Calculated properties

| Compound | Case | Theory | Remark | BE(F 1s) relative to E_vac of the surface prior to adsorption (single-line experimental calibration) [eV] |
|---|---|---|---|---|
| amorphous HfO2 with 6.7 F per nm² | surface F atom (bonded to Hf; 1.8 Å below the adsorbate-free surface's top heavy atom) beside intact adsorbed Mo(CO)6, coverage 0.84 per nm² | PBEsol ΔSCF on r²SCAN+rVV10 geometries | its lab check passed, but had no case like this; one small patch, and a learned potential made the glass; the surface is metastable, as it has a lower form | 690.26 |
| clean anatase TiO2(101) surface | F atom (in ClF2; bonded to Cl; F-Cl 1.64 Å) of reacted ClF3 (split into ClF2 (on O) and F (on Ti)), coverage = 0.86/nm2 | PBEsol ΔSCF on r²SCAN+rVV10 geometries | its lab check passed, but had no case like this; other products may be lower; less sure, as electrons probably drifted into a level that the hole pulls down | 691.88 |
| beta-Si3N4 (0001) (clean surface) | F atom (bonded to Si of the surface; F-surface Si 1.61 Å) of reacted MoF6 (split into F3Mo (on N) and 3 × F (on Si)), coverage = 0.67/nm2 | r²SCAN ΔSCF on r²SCAN+rVV10 geometries | its lab check passed, but had no case like this; the surface is metastable, as it has a lower form; other products may be lower | 692.06 |